When a surface Ru atom (bonded to H, 6 Al and 4 Ru, and to As of the adsorbate; 0.1 Å above the adsorbate-free surface's top heavy atom; one of 2 alike) beside reacted AsH3 (split into AsH (on Al and Ru) and 2 × H (on Ru)) on RuAl(110) (clean surface) (coverage 1.00 per nm²) is calculated with r2SCAN ΔSCF on r2SCAN+rVV10 geometries (remark: its lab check passed, but had no case like this; other products may be lower), the core-level Ru 3d5/2 binding-energy shift (relative to the substrate's own line) is 0.35 eV, the initial-state part of the Ru 3d5/2 shift (relative to the substrate's own line) is 0.33 eV and the final-state (screening) part of the Ru 3d5/2 shift (relative to the substrate's own line) is 0.02 eV.